{"formula": "Cr1 Se4 Zn3", "sg": "P-43m", "case": "antiferromagnetic order between adjacent (001) planes", "xc": "hybrid DFT (HSE06)", "highest spin magnetic moment among all atomic sites [Bohr magnetons]": 3.528}
{"formula": "Ge1 La4 P2 Se1", "sg": "Cmmm", "xc": "DFT-PBEsol", "volume [Å3/atom]": 27.6}
{"formula": "Fe1 Sb2 Ta6", "sg": "P-62m", "xc": "DFT-PBEsol", "elastic stiffness constant C33 [GPa]": 269.4, "elastic stiffness constant C44 [GPa]": 74.34, "νH": 0.335, "longitudinal wave speed cL in a polycrystal [km s⁻¹]": 4.506, "transverse elastic wave velocity in the polycrystal [km s⁻¹]": 2.243, "Debye temperature (elastic) [K]": 288.0}
{"formula": "AsOF", "sg": "P21", "case": "started as P21", "xc": "rev-vdW-DF2", "shear modulus (VRH average) [GPa]": 10.14, "E_Hill [GPa]": 24.85, "νH": 0.225}
{"formula": "Hf3 N7 V4", "sg": "C2/m", "xc": "DFT-PBEsol", "formation enthalpy [eV atom⁻¹]": -1.45}
{"formula": "CsKZn2P2", "sg": "P-3m1", "xc": "DFT (r2SCAN)", "elastic stiffness constant C13 [GPa]": 10.36, "elastic stiffness constant C33 [GPa]": 60.20, "elastic stiffness constant C44 [GPa]": 17.77, "νH": 0.214, "longitudinal wave speed cL in a polycrystal [km s⁻¹]": 4.519, "transverse elastic wave velocity in the polycrystal [km s⁻¹]": 2.726}
{"formula": "YCu2Sn2", "sg": "P4/nmm", "xc": "r2SCAN+D3(BJ)-ATM", "volume [Å3/atom]": 20.0}
{"formula": "Cd1 Ta1", "sg": "Cmme", "xc": "MACE-MPA-0 (machine-learned potential)", "formation enthalpy [eV atom⁻¹]": 0.12}